Simulation summary

Calculations on interstitial Ca in β-Ga2O3 (C2/m) (in the lowest form on its migration path) with hybrid DFT (HSE06) (remark: a rival form or path lies close; not checked against measurements) yield a lowest eigenvalue of the elastic dipole tensor in charge state +2, with the Fermi level at the VBM (positive for lattice expansion) of 15.1 eV, an intermediate principal value of the elastic dipole tensor (positive = expansive) for charge state +2, Fermi level at the VBM of 18.0 eV and a most positive principal value of the elastic dipole tensor for charge state +2, Fermi level pinned at the VBM (positive for an expansive defect) of 32.4 eV. Calculations on an In atom (with a share of the trapped electrons; neighbours O at 2.09, 2.31, 2.34, 2.48 and 2.59 Å; nearest metal In at 3.18 Å; 1.75 Å from the defect) at an O vacancy (charge 0; the missing O was bonded to 2 In and 1 Ga; nearest metals In at 1.6 Å, In at 1.8 Å, In at 2.7 Å, Ga at 2.8 Å and Ga at 3.4 Å) in amorphous indium gallium zinc oxide with an atomic ratio of In:Ga:Zn = 2:1:1 with HSE06 on r2SCAN geometries (remark: such values missed their lab check, which had only other elements; a learned potential made the glass) yield a ¹¹⁵In nuclear quadrupole coupling constant (C_Q) of -393 MHz and a quadrupolar asymmetry of 0.45. Calculations on a C atom (in C4H10AlO; bonded to 3 H and C; one of 2 alike) of reacted AlMe2(OiPr) (split into C4H10AlO (on Co and Si) and CH3 (on Si)) on bare CoSi2(111), ending in a Si-Co-Si trilayer (coverage 0.91 per nm²) with PBEsol ΔSCF on r2SCAN+rVV10 geometries (remark: its lab check passed, but had no case like this; other products may be lower; the hole is probably overscreened in this small cell) yield an E_B(C 1s) (E_F = 0, calibrated to one experimental line) of 285.20 eV. With r2SCAN with HSE06 band edges, we obtain for substitutional chlorine in diamond cubic Si (in the growth that favours it most, with chemical potentials relative to the elements of -1.8 eV for Cl and 0 eV for Si) (remark: not checked against measurements) a ΔE_f(q = +2) with the Fermi energy at the VBM of 3.51 eV, a ΔE_f(q = +1) with the Fermi energy at the VBM of 3.71 eV, a ΔE_f(q = 0) with the Fermi energy at the VBM of 4.51 eV, a ΔE_f(q = -2) with the Fermi energy at the VBM of 7.30 eV and a defect formation energy at mid-gap of 4.29 eV. Calculations on the first intermediate in the aqueous cleavage of the Si-O bond of Si(OH)F2-OSi(OH)3 (a cluster model of SiO2) by HF with H3O⁺ (3 further explicit waters, etchant at 1 mol/L, its parts already together, associative path; at this point: adduct) with ωB97M-V/SMD//B3LYP-D4 yield a Wiberg bond index (WBI) for the Si-O bond to the departing group of 0.67, a net atomic charge of the silicon centre from intrinsic atomic orbitals of 2.02 e and an IAO charge on the leaving O of -1.02 e. With r2SCAN on HSE06 geometries, we obtain for gallium-site boron in alpha-GaN (charge +1, spin 1/2, about C3v symmetry, nucleus: Ga with 4 N at 1.93 to 1.94 Å, 1.93 Å from the atom with the most spin, mean of 3 alike) (remark: the isotropic part lacks core polarization; in a test radical the isotropic part was over 25% off the all-electron value) a ⁶⁹Ga isotropic hyperfine coupling of -100 MHz and a Ga-69 dipolar hyperfine constant A_dip (A∥ = A_iso + 2A_dip) of -0.45 MHz. With r2SCAN+rVV10, we obtain for a polar o-phase (Pca21) ZrO2 (010) film with 6 layers of metal ions and vacuum on both sides (polar axis c, with 2 H2O taken up on each face per 27 Å² cell) (remark: the same calculation in HSE06 missed its lab check; sensitive to the arrangement of H; the k-mesh can miss a band edge) an ionisation energy from the bulk band edge (mean of both faces) of 7.20 eV. Calculations on Pd-site W in amorphous Pd78Cu6Si16 (mean over sites) with PBEsol on r2SCAN geometries (remark: not checked against measurements; a learned potential made the glass; some hops differ from the host atom's; sites were chosen for an easy hop of the host's atom) yield a vacancy binding energy, E_b, with a neighbouring Pd vacancy (positive if attractive) of -0.17 eV. Calculations on (1-ethyl-1,4-cyclohexadiene)(ethylbenzene)ruthenium adsorbed on a full inhibitor layer of 3-hexyne (bound by hexyne → C6H9* + ½ H2; 2.8 per nm²), less one molecule per cell, on clean (100)-oriented TiN surface (1.78 nm² cell) with transition-state theory on rev-vdW-DF2//r2SCAN+rVV10 (remark: not checked against measurements; with estimated vibrations) yield a k_B T² d ln k_des/dT for molecular desorption at 250 °C of 0.74 eV, a base-10 logarithm of the rate constant for desorption of the intact molecule in s⁻¹ at 150 °C of 10.2, a base-10 logarithm of the rate constant for desorption of the intact molecule in s⁻¹ at 250 °C of 11.9 and a base-10 logarithm of the rate constant for desorption of the intact molecule in s⁻¹ at 350 °C of 13.0. Calculations on interstitial C in beta-Si3N4 (P63/m) (charge +2, Cs symmetry, local vibrational mode: the 2nd highest of 2, in a phonon gap) with RPBE at r2SCAN's lattice (remark: its lab check passed, but had no case like this; the structure may be metastable in r2SCAN; may lie within the host's longitudinal optical band) yield a harmonic frequency ω of 740 1/cm. Calculations on ZrCl4 on non-crystalline Al2O3 with 7.2 F per nm² (coverage 0.90 per nm², intact) with r2SCAN+rVV10 (remark: not checked against measurements; one small patch, and a learned potential made the glass; the surface is metastable, as it has a lower form; a bond of the surface opens) yield an E_ads (negative for stable adsorption) of -1.65 eV. Calculations on the reaction Ru(tmm)(CO)3 → Ru(tmm)(CO)2* + CO* (Ru(tmm)(CO)3 = tricarbonyl(trimethylenemethane)ruthenium) at a full inhibitor layer of methanethiol (bound by MeSH → CH3S* + ½ H2; 6.3 per nm²), less one molecule per cell, on clean Ru(0001) (1.57 nm² cell) with optB88-vdW//r2SCAN+rVV10 (remark: not checked against measurements; a spectator ligand has slipped on or left its metal; the inhibitors move aside, over an unknown barrier) yield a ΔE_r for forming the adsorbed products from the non-interacting reactants of -1.22 eV. Calculations on Si in place of one Ti atom 4.5 Å below the Ti(0001) surface with RPBE on rescaled rev-vdW-DF2 geometries (remark: the same calculation in rev-vdW-DF2 missed its lab check on pure metals; magnetic, but relaxed without spin) yield a substitution energy of Si for Ti relative to bulk Si and bulk Ti of -1.54 eV. With r2SCAN-D4//ωB97X-D3(BJ), we obtain for the gas-phase dissociative electron attachment e⁻ + GeHEt2 → GeHEt⁻ + C2H5 (remark: not checked against measurements) a thermochemical threshold at 0 K of 0.94 eV. Calculations on an O atom (bonded to 1 In, 1 Ga and 2 Zn at 1.86 to 2.44 Å) in amorphous InGaZnO4 (cooled at 270 K/ps) (defect-free, quenched sample 7) with LAK on r2SCAN geometries (remark: such values missed their lab check; a learned potential made the glass; the sign means little, as η is near 1) yield a ¹⁷O C_Q of 2.64 MHz. With binary-encounter-Bethe (BEB) theory on Hartree-Fock orbitals with an ωB97M-V threshold, we obtain for gaseous LaMe2 (name: dimethyllanthanum) (remark: not checked against measurements; Hartree-Fock's electronic state may differ from DFT's) an electron-impact total ionization cross section (TICS) at 8 eV of 1.72 Å², an electron-impact total ionization cross section (TICS) at 10 eV of 2.84 Å², an electron-impact total ionization cross section (TICS) at 12 eV of 4.12 Å², an electron-impact total ionization cross section (TICS) at 15 eV of 5.88 Å², an electron-impact total ionization cross section (TICS) at 20 eV of 8.62 Å² and an electron-impact total ionization cross section (TICS) at 30 eV of 11.6 Å².